Calculated properties

At the r²SCAN level, an O atom (bonded to 3 Ga and 1 Zn at 1.88 to 2.29 Å) in a-InGaZnO (In:Ga:Zn = 1:2:1) (no defects, quench #8) (remark: such values missed their lab check; a learned potential made the glass) shows a ¹⁷O QCC (C_Q) of 3.34 MHz and an EFG asymmetry parameter η of 0.74.

According to ωB97M-V//ωB97X-D3(BJ), the gas-phase dissociative electron attachment e⁻ + Cu(OH)(iPr-amd) → Cu(OH)⁻ + iPr-amd (iPr-amd: N,N'-diisopropylacetamidinato) (remark: not checked against measurements) has a thermodynamic threshold energy at 0 K of 1.87 eV.

According to RPBE//r2SCAN+rVV10, the removal of one surface atom as AgH(g) on Ag(111) + 4.6 H/nm² (adsorbed on the bare surface) (0.86 nm² surface cell) (remark: not checked against measurements; an upper bound) has a removal energy at the easiest site found, with any ligands taken from the surface of 1.93 eV.

According to GGA-PBEsol, the band of the O-H stretch of hydrogen-bonded OH bonded to Si (one mode per cell) at the reacting site before the step O-MoCl4* + H2O → O-MoCl3(OH)* + HCl (earlier: MoCl5 binds at O-H and loses Cl as HCl) on α-cristobalite SiO2(101) surface with 4.9 single silanol groups per nm² (cell area 1.6 nm²) (remark: such values missed their lab check in r2SCAN+rVV10) has a harmonic frequency of 3428 1/cm.

At the GGA-PBEsol level, GaInTe3 quintuple layer of α-In2Se3 type (Te-In-Te-Ga-Te from the top) (reversed form (fourfold metal above) on the polar form's lattice, polar form being the one with its fourfold metal below) (remark: not checked against measurements; the gap closes away from the polar form, so it's sensitive to the k-mesh) shows an energy measured from that of the polar configuration of 289.70 meV per 5-atom cell.

At the HSE06 on r2SCAN geometries level, an O atom (bonded to 2 Ga and 1 Zn; 2.82 Å from the defect) at an O vacancy holding one H (charge +1; as H on metal; the missing O was bonded to 2 Ga and 1 Zn; nearest metals Ga at 1.8 Å, Zn at 2.2 Å, Ga at 2.9 Å, Zn at 3.1 Å and Zn at 3.2 Å) in amorphous In-Ga-Zn oxide (In:Ga:Zn = 1:1:2) (remark: such values missed their lab check; a learned potential made the glass; includes a lasting rearrangement of the glass) shows a ¹⁷O QCC (C_Q) of 5.80 MHz.

At the HSE level, a Si dangling bond (backed by two Si and one O) near the interface of SiO2 on Si(001) under 1.5% biaxial compression (0.7 Å into the Si from interface 2, total charge 0, reaction: Si• + H2 → Si-H + H) (remark: one path at one site in one model; the released atom ends up bonded, not free; this method missed its lab check) shows a forward activation energy of 0.43 eV, a reverse reaction barrier of 0.41 eV and a ΔE = E_final − E_initial of 0.01 eV.

At the harmonic transition-state theory on RPBE//rev-vdW-DF2 level, the Rh(acac)(CO)2* → Rh(acac)(CO)* + CO* step on rhodium (111) bearing 11.4 Al per nm² (1.57 nm² cell, acac: acetylacetonate) (remark: the layer has a lower arrangement that the search missed; the surface itself rearranges; the search may have missed a lower arrangement of the layer; may be too fast, as any rise to the separated fragments isn't counted) shows a log10 of the reactive uptake coefficient per gas-surface collision at T = 300 °C of 0.0.

According to r2SCAN+rVV10, the reaction O-Zr(C5H5)(NMe2)2* + H2O → O-Zr(C5H5)(NMe2)(OH)* + HNMe2 (co-reactant's ligand exchange; following O-H* + ZrCp(NMe2)3 → O-Zr(C5H5)(NMe2)2* + HNMe2; the grafted Zr is bonded to one O of the surface; one surface proton has also moved) on amorphous Ta2O5 with a surface OH concentration of 4.7 per nm² (1.27 nm² surface cell) (remark: not checked against measurements; one patch of a glass that a learned potential made; other bonds change too; the starting surface has a lower form) has a reaction energy with both reactants and products at infinite separation of -1.66 eV, an E_rxn with the gaseous product still adsorbed, relative to the separated reactants of -2.36 eV and an energy cost of desorbing the gaseous product from the surface of 0.70 eV.

At the HSE06 on r2SCAN geometries level, Se substituting for Ge at an undissociated screw dislocation in cubic Ge (Fd-3m) (Burgers vector 1/2⟨110⟩, line along ⟨110⟩, core structure: glide set, reconstructed with a double period, one defect per 16.1 Å of line) (remark: the same calculation in r2SCAN missed its lab check in Si; the clean core has a lower form, which was corrected for; an electronic state is unsure) shows a binding energy to the dislocation (positive = attractive) at a Fermi level 0.17 eV above the VBM of 0.99 eV and a binding energy to the dislocation (positive = attractive) at a Fermi level 0.42 eV above the VBM of 1.42 eV.

According to RPBE//rev-vdW-DF2, Zn(C2H5)2(ads) → Zn(C2H5)(ads) + C2H5(ads) on Ir(111) at an acac precoverage of 3.1 nm⁻² (1.61 nm² cell, acac: acetylacetonate) (remark: the layer has a lower arrangement that the search missed; the layer rearranges into a higher form than its reference, and a lower one may exist; the search may have missed a lower arrangement of the layer; getting through the layer probably has a higher barrier) has a saddle-point energy with respect to the gaseous reactant of 2.41 eV.

According to r2SCAN+rVV10 with HSE06 band edges, Na_Ga in tetragonal GaAlSb2 (P-4m2) (atomically ordered alloy, each species in equilibrium with its pure elemental phase) (remark: not checked against measurements) has a defect formation energy at mid-gap of 1.57 eV and a most stable charge state with the Fermi level at midgap of -2 e.

According to HSE06 ΔSCF, an In atom (bonded to 5 O at 2.06 to 2.32 Å and 1 N at 2.30 Å; bonded to the added N; 2.0 Å into the amorphous InGa3Zn2O8 from the interface) at an O vacancy with added N (charge +3; spin moment 2 μB; 0.1 Å into the amorphous HfO2 from the interface) in a stack of a-HfO2 on a-InGa3Zn2O8 (remark: atoms' shifts narrowly missed their lab check; one small model of the interface; the mean of any spin-split line; includes a wider rearrangement of the stack; atoms move off their sites) has a ΔEB(In 3d) referenced to the average line position inside the a-InGa3Zn2O8 layer without the defect of 0.61 eV.

At the r²SCAN level, the 13 non-hydroxyl O atoms (those within 4 Å of the defect) at interstitial H (charge +1; as a hydroxyl; nearest metals Zn at 2.4 Å, Zn at 2.4 Å, Zn at 2.6 Å, Ga at 2.7 Å and Zn at 2.7 Å) in amorphous oxide of Ga and Zn in the atomic ratio 1:1 (remark: not checked against measurements; a learned potential made the glass; includes a lasting rearrangement of the glass; without the cell's charged background, about 0.2 eV higher per unit of positive charge) shows an average O 1s XPS binding-energy shift (initial-state approximation, referenced to the same atoms without the defect) of -0.02 eV.

At the r²SCAN level, the (As_Si–Se_Si) defect complex in Si (ground-state configuration in each charge state) shows a minimum principal component of the elastic dipole tensor, charge state +1, Fermi level at the valence band maximum (positive for expansion) of 0.9 eV, an elastic dipole tensor, middle principal component, q = +1, EF at VBM, positive if the defect expands the lattice of 0.9 eV and a largest principal elastic dipole component, q = +1, Fermi level referenced to and set at the VBM (positive sign for lattice dilation) of 14.4 eV.

According to GGA-PBEsol, a single W adatom on Al(111) with Pb in a quarter of its top layer (remark: the same calculation in r2SCAN+rVV10 missed its lab check on metal adatoms; the adatom is metastable, as it's lower once it enters or rearranges the surface; the added element's arrangement is assumed) has an adatom adsorption energy E_ads (gas-phase atom as zero, negative if bound) of -5.652 eV.

At the r²SCAN level, Pd at the Cu(111)/C-terminated 3C-SiC(-1-1-1) coincidence interface (1 solute per 0.72 nm², 13:9 surface unit cell match, twist angle 13.9°, SiC strain -1.4% and -1.4%) (remark: not checked against measurements; an idealized interface, with no sites tried inside the SiC) shows a ΔE_seg (free surface) for a solute moving from a bulk Cu substitutional site onto the Cu fracture surface, negative if bound of -0.19 eV.

At the HSE level, N substituting for O, with H added, near the a-Al2O3/a-In3GaZn2O8 interface (distance from interface 1 into the amorphous In3GaZn2O8: 0.1 Å) (remark: one site in one model; the passivant doesn't stay bonded at the defect; its depth differs with its charge) shows a total spin magnetisation in charge state +5 of 1 Bohr magnetons and a maximum on-site spin moment from Hirshfeld partitioning, on N, charge state +5 of 0.52 Bohr magnetons.

According to rev-vdW-DF2//r2SCAN+rVV10, the ligand transfer F* + AlCl3 → Cl* + AlFCl2, which hands Cl to a top Zr atom (originally bonded to 5 F and 3 O) on fluorinated monoclinic ZrO2(-111), with 18.0 F per nm² (1.33 nm² cell) (remark: not checked against measurements; the starting site has a lower form; the surface is metastable, as it has a lower form) has an energy of the most stable bound state found, relative to the separated reactants of -1.39 eV and an energy of the separated products relative to the most strongly bound state found of 1.55 eV.

According to PBEsol on rescaled r2SCAN geometries, an added boron atom in amorphous Ti37Al27C36 (in one cell, at the highest saddle of the easiest endless path, with nearby atoms Al 2.01, Al 2.03, Al 2.20, Al 2.29, Ti 2.29 Å away, without zero-point energy) (remark: not checked against measurements; a most stable site has a host atom moved to another place, and a lower one may have been missed; for H in metallic glasses such barriers are mostly above the measured ones; a learned potential made the glass) has a diffusion barrier of 2.51 eV.

According to HSE, V_Al near the Si3N4/Al0.25Ga0.75N interface on the polar faces of Al0.25Ga0.75N (5.8 Å from interface 1 toward the Al0.25Ga0.75N bulk, metal-polar (0001) Al0.25Ga0.75N/Si3N4 boundary, bonds to 4 N) (remark: one site in one model; the defect moves or rebonds away from this site) has a total spin magnetisation in charge state +2 of 1 Bohr magnetons, a minimum nitrogen–nitrogen separation across the vacancy in the +2 charge state of 1.42 Å and a maximum on-site spin moment from Hirshfeld partitioning, on N, charge state +2 of 0.43 Bohr magnetons.

At the r²SCAN level, the (Re_Mo–H_i) defect complex in molybdenite (MoS2) (P6_3/mmc) (2H polytype, at the measured lattice, charge 0, Cs symmetry, local vibrational mode: the 3rd highest of 3, a bend or wag of H across its bond to S) shows a harmonic vibrational frequency of 718 1/cm, a wavenumber ν̃ in the harmonic approximation for ²H on the defect's H site of 517 1/cm and an ω_harm (³²S → ³⁴S, one atom 1.39 Å from the defect H) of 717 1/cm.

According to rev-vdW-DF2, the reaction Ru(cyclo[C(CH2CH2)CHCHCHCH])* → Ru* + cyclo[C(CH2CH2)CHCHCHCH]* on Al/Ru-terminated RuAl(110) (remark: this method missed its lab check; the saddle has no imaginary mode on a rigid slab; a much lower path may exist; DFT didn't follow the whole path) has a reaction barrier measured from the adsorbed reactant of 1.47 eV.

At the HSE level, interstitial O near the interface of SiO2 with the ±c faces of 4H-SiC (7.2 Å into 4H-SiC from interface 1, Si face (0001) of 4H-SiC against SiO2, bonded to 1 C + 2 Si at charge +2 and to 4 Si at charge -2) (remark: one site in one model; this method missed its lab check) shows a 0/-2 trap level above the valence band edge of 4H-SiC of 2.52 eV, an ε(0/-2) relative to the conduction band minimum of 4H-SiC, measured downward of 0.61 eV, a defect level (0/-2) above EV of a-SiO2 of 4.59 eV and a thermodynamic transition level (0/-2), energy below the conduction band minimum of amorphous SiO2 of 2.88 eV.